CdTe (F-43m), S on Te's site at the Cd core of the 30° Shockley partial, Burgers vector 1/6⟨112⟩, line along ⟨110⟩, glide plane (111), core structure: glide set, unreconstructed, one defect per 18.5 Å of line / r2SCAN / distance from S to its nearest atom (at the core, charge 0) 2.50 Å / Löwdin charge of S (at the core, charge 0) -1.11 e / distance of its best site from the core's centre (charge 0) 2.9 Å / excess Voronoi volume of its best site in the clean core (charge 0) -1.3 %